{"compound": "Ru2Al3", "space_group": "I4/mmm", "system": "Ag impurity, rich limits from the elemental reference phases or the onset of spontaneous vacancy formation, neglecting secondary compound phases", "method": "RPBE on r²SCAN geometries", "remark": "the same calculation in r2SCAN missed its lab check; this route is in doubt", "equilibrium activation energy of diffusion by Ru vacancies, from its most stable site (Ru-rich) [eV]": 5.27, "equilibrium activation energy of diffusion by Al vacancies, from its most stable site (Ru-rich) [eV]": 2.55, "equilibrium activation energy of diffusion by Ru vacancies, from its most stable site (Al-rich) [eV]": 3.51, "equilibrium activation energy of diffusion by Al vacancies, from its most stable site (Al-rich) [eV]": 6.40}